C18H10F3NO6S4 in #2 (under an applied pressure of 3 GPa) was studied in DFT (LDA) (remark: doubtful), where its reciprocal of the direction-averaged inverse hole effective mass equals 2.217 m0. Within rMS-RPBEl, Au2F6Ti in #162 (remark: doubtful) is found to have a reciprocal of the direction-averaged inverse hole effective mass of 3.168 m0. Within GLLB-SC, CaO8Rb2Se2 in #166 (under biaxial strain of -2.25% in the (0001) plane, other dimensions fixed) is found to have a reciprocal of the direction-averaged inverse hole effective mass of 5.243 m0. Within DFT (LDA), BeCd6Se7 in R3 is found to have a reciprocal of the direction-averaged inverse hole effective mass of 0.159 m0. Within LAK, LaO6SbSn in #163 (remark: doubtful) is found to have a reciprocal of the direction-averaged inverse hole effective mass of 2.821 m0. Within r2SCAN+D3(BJ), TiPtO4 in C2/m is found to have a reciprocal of the direction-averaged inverse hole effective mass of 1.750 m0, a 50th-percentile optical transition energy of 5.772 eV and a relative energy vs. the Imm2 polymorph of 175.0 meV atom⁻¹. Within DFT (r2SCAN), BaLaNbO6Sr in #8 (remark: doubtful) is found to have a reciprocal of the direction-averaged inverse hole effective mass of 3.303 m0. Within GLLB-SC, wurtzite AlP in P63mc (-2.25% biaxial strain in the (0001) plane) is found to have a reciprocal of the direction-averaged inverse hole effective mass of 0.487 m0. Within DFT (LDA), LaRbSe2 in #166 is found to have a reciprocal of the direction-averaged inverse hole effective mass of 0.568 m0. Within DFT (r2SCAN), Ag2As2BaMgO8 in #147 (remark: doubtful) is found to have a reciprocal of the direction-averaged inverse hole effective mass of 1.903 m0. hexagonal strontium nickelate in #194 (+1.6% (11-20) biaxial strain) was studied in hybrid DFT (HSE06) (remark: doubtful), where its reciprocal of the direction-averaged inverse hole effective mass equals 3.992 m0. AgAlBaF6 in #149 was studied in DFT-PBEsol (remark: doubtful), where its reciprocal of the direction-averaged inverse hole effective mass equals 8.059 m0. Within rVV10, C26H34N4 in P-1 (at 1 GPa) (remark: doubtful: the cell isn't fully relaxed) is found to have a reciprocal of the direction-averaged inverse hole effective mass of 1.542 m0. Within DFT (LDA), pseudobrookite-type aluminum titanate is found to have a reciprocal of the direction-averaged inverse hole effective mass of 1.024 m0. Within DFT (LDA), MgZn3S3Te in P3m1 (+2.25% shear strain between [0001] and [1-100]) is found to have a reciprocal of the direction-averaged inverse hole effective mass of 0.293 m0. Ge5SeSnTe5 in #8 was studied in DFT (r2SCAN) (remark: doubtful), where its reciprocal of the direction-averaged inverse hole effective mass equals 0.246 m0. BaK2O7Ta2 in #139 (at the lattice parameters of K2SrTa2O7) was studied in DFT (r2SCAN), where its reciprocal of the direction-averaged inverse hole effective mass equals 1.598 m0. Ge4PbSi10Sn in #38 (-0.75% (010) biaxial strain) was studied in DFT (r2SCAN), where its reciprocal of the direction-averaged inverse hole effective mass equals 0.159 m0, its strain energy Es equals 1.545 meV atom⁻¹ and its average of the two in-plane principal stresses (tension taken as positive) equals -1.407 GPa. Within DFT-PBEsol, In4SiS4 in Cc (+1% uniaxial strain along [010]) is found to have a reciprocal of the direction-averaged inverse hole effective mass of 0.277 m0, a strain energy Es of 0.178 meV atom⁻¹ and a stress along the uniaxial loading direction (positive for tension) of 0.257 GPa. Within DFT-PBEsol, GeHf2O8Sn in #65 (at the lattice parameters of Hf2TiGeO8) is found to have a reciprocal of the direction-averaged inverse hole effective mass of 1.667 m0, a G_Hill of 102.5 GPa, an E_VRH of 272.1 GPa, a Poisson's ratio (Voigt–Reuss–Hill average) of 0.327 and a longitudinal acoustic velocity (polycrystalline average) of 6.890 km/s. AsCuSeTe in #166 was studied in r2SCAN+D3(BJ), where its reciprocal of the direction-averaged inverse hole effective mass equals 0.358 m0. Within mTASK, pyrite-type platinum pernitride (+1% strain applied along the [001] axis) (remark: doubtful) is found to have a reciprocal of the direction-averaged inverse hole effective mass of 0.235 m0. F6ScTl in #148 was studied in DFT (r2SCAN) (remark: doubtful), where its reciprocal of the direction-averaged inverse hole effective mass equals 5.649 m0. monoclinic gallium(III) sulfide in #9 (under biaxial strain of +3.6% in the (001) plane, other dimensions fixed) was studied in DFT (r2SCAN), where its reciprocal of the direction-averaged inverse hole effective mass equals 1.453 m0, its strain energy Es equals 11.67 meV atom⁻¹ and its average of the two in-plane principal stresses (tension taken as positive) equals 2.324 GPa. IrO12Y6 in #148 was studied in DFT (r2SCAN), where its reciprocal of the direction-averaged inverse hole effective mass equals 2.905 m0 and its highest spin magnetic moment among all atomic sites equals 1.671 μB. bismuth disulfide in #12 (uniaxial strain ∥ [001]: +1.6%, transverse dimensions constant) was studied in r2SCAN+D3(BJ) (remark: doubtful), where its reciprocal of the direction-averaged inverse hole effective mass equals 0.325 m0. C9H6FNO3S in #2 was studied in PBEsol+D3, where its reciprocal of the direction-averaged inverse hole effective mass equals 3.155 m0. Within DFT (r2SCAN), C2I4O2Pt2 in C2/c (-1.5% biaxial strain in the (001) plane) (remark: doubtful) is found to have a reciprocal of the direction-averaged inverse hole effective mass of 2.151 m0. Within DFT (r2SCAN), AlAsGa4P4 in #44 (+2.25% shear, axes [100] and [010]) is found to have a reciprocal of the direction-averaged inverse hole effective mass of 0.250 m0, a strain energy Es of 1.251 meV atom⁻¹ and a τ of 0.865 GPa. Within DFT-PBEsol, Rb2NaNF6 in Fm-3m (on the lattice of Cs2NaNF6) (remark: doubtful) is found to have a reciprocal of the direction-averaged inverse hole effective mass of 7.051 m0. Within rev-vdW-DF2, Ge4SSe2Te in #6 (+4.5% shear, axes [010] and [100]) is found to have a reciprocal of the direction-averaged inverse hole effective mass of 0.302 m0, a strain energy Es of 6.285 meV atom⁻¹ and a τ of 1.844 GPa. Al5As3InP3 in #156 (-1.5% strain applied along the [11-20] axis) was studied in DFT-PBEsol, where its reciprocal of the direction-averaged inverse hole effective mass equals 0.276 m0, its strain energy Es equals 1.732 meV atom⁻¹ and its stress along the uniaxial loading direction (positive for tension) equals -1.642 GPa.